First-principles data

BiSrPO6 (#149); hybrid DFT (HSE06); calculated direct band gap 3.301 eV; direction-averaged hole mass mh (harmonic mean) 5.113 m₀
sodium mercury selenide (NaHgSe) (#12), uniaxial [001] strain of -1%; hybrid DFT (HSE06); calculated direct band gap 1.933 eV; direction-averaged hole mass mh (harmonic mean) 0.453 m₀